## Ba2SrBN3 in No. 99
HSE06 results
calculated energy gap: 1.33 eV

## Si4C12ClF15 in No. 143
r²SCAN+rVV10 results
cell volume per atom: 13.6 Å^3/atom